Computed values

HSE06 + transition-state theory with a kT/h prefactor predicts that a silicon dangling bond back-bonded to three carbon atoms near the interface of SiO<sub>2</sub> with the (11-20) face of 4H-SiC (0.8 Å into the 4H-SiC from interface 1, total charge 0, reaction: Si-H + H′2 → Si-H′ + HH′) (remark: one path at one site in one model; an end point may not be fully relaxed; this method missed its lab check) has a log10(k<sub>f</sub>/s⁻¹) with zero-point energy correction at 125 °C of -20.3 and a log10(k<sub>f</sub>/s⁻¹) with zero-point energy correction at 400 °C of -6.5.
r²SCAN+rVV10 + transition-state theory with a kT/h prefactor predicts that a regular gallium–oxygen bond near the interface of Al<sub>2</sub>O<sub>3</sub> on In<sub>0.5</sub>Ga<sub>0.5</sub>As(110) (0.0 Å into the amorphous Al2O3 from interface 1, the upper (110) face of In0.5Ga0.5As against Al2O3, total charge 0, reaction: Ga-O + H2 → Ga-H + H-O) (remark: one path at one site in one model; not checked against measurements) has a log10(k<sub>f</sub>/s⁻¹) with zero-point energy correction at 125 °C of 5.2 and a log10(k<sub>f</sub>/s⁻¹) with zero-point energy correction at 400 °C of 8.6.
RPBE + transition-state theory with a kT/h prefactor predicts that a Si dangling bond backed by two O and one Si near the SiO<sub>2</sub>/Si(111) interface (1.4 Å into the amorphous SiO2 from interface 1, total charge 0, reaction: Si-H → H in one of that atom's back bonds) (remark: one path at one site in one model; the same calculation in HSE06 missed its lab check) has a log10(k<sub>f</sub>/s⁻¹) with zero-point energy correction at 125 °C of -17.6, a log10(k<sub>f</sub>/s⁻¹) with zero-point energy correction at 400 °C of -4.9, a log10 of the ZPE-corrected reverse rate constant in s⁻¹ at 125 °C of 5.6 and a log10 of the ZPE-corrected reverse rate constant in s⁻¹ at 400 °C of 8.8.
HSE06 + transition-state theory with a kT/h prefactor gives a Si dangling bond (backed by three Si) near the interface of HfSiO4 on Si(001) (0.5 Å into the Si from interface 2, the lower (001) face of Si against HfSiO4, total charge 0, reaction: Si• + HCl → Si-Cl + H) (remark: one path at one site in one model; a route with other bond changes is lower; the released atom ends up bonded, not free; not checked against measurements) a log10(k<sub>f</sub>/s⁻¹) with zero-point energy correction at 125 °C of 6.5, a log10(k<sub>f</sub>/s⁻¹) with zero-point energy correction at 400 °C of 9.4, a log10 of the ZPE-corrected reverse rate constant in s⁻¹ at 125 °C of -10.0 and a log10 of the ZPE-corrected reverse rate constant in s⁻¹ at 400 °C of -0.4.
HSE06 + transition-state theory with a kT/h prefactor predicts that a Si dangling bond (backed by two Si and one Ge, a centre of the Pb family) near the interface of SiO<sub>2</sub>/Si<sub>0.5</sub>Ge<sub>0.5</sub>(001) interface with the Si<sub>0.5</sub>Ge<sub>0.5</sub> strained to Si (0.9 Å into the Si0.5Ge0.5 from interface 1, total charge 0, reaction: Si-H + H2O → Si-OH + H2) (remark: one path at one site in one model; the reactants have a lower arrangement; not checked against measurements) has a log10(k<sub>f</sub>/s⁻¹) with zero-point energy correction at 125 °C of -2.9 and a log10(k<sub>f</sub>/s⁻¹) with zero-point energy correction at 400 °C of 3.8.